Simulation summary

We ran HSE06 hybrid DFT on Ca2Hf3O8 (space group C2/m, No. 12) and found that its theoretical minimum direct energy gap is 5.96 eV and its theoretical energy gap including spin-orbit interaction is 5.82 eV.